First-principles data

Formula & Space group & Theory & Remark & Result \\
\hline
V₂Nb₂S₅Te₃ & Pm, monoclinic & r²SCAN+D3(BJ) & - & 589 nm reflectivity 38.20 %; optical constant n at 589 nm 3.485; extinction coefficient κ (λ = 589 nm) 1.562; optical constant n at 193 nm 1.465; extinction coefficient κ (λ = 193 nm) 1.695 \\
VGeO4 & I41md & PBEsol & doubtful: two programs disagree under PBEsol & 589 nm reflectivity 27.60 %; optical constant n at 589 nm 3.175; extinction coefficient κ (λ = 193 nm) 1.472 \\